Calculated properties

Q: What does SevenNet-l3i5+D3(BJ) (machine-learned potential) give for hexagonal TiO₂ (space group P6₂22)?
A: The E − E(P3121) is 10.04 meV per atom.

Q: What does PBEsol give for cubic SrTiO₃ (space group Pm3̄m) (under uniaxial strain of -2% in the [110] direction)?
A: The minimum optical phonon frequency ω_min at the Γ point (imaginary modes negative) is -111.0 cm-1.